- BaSrTaMoO6 [F-43m, no. 216]: DFT (r2SCAN) volume per atom 13.5 A^3/atom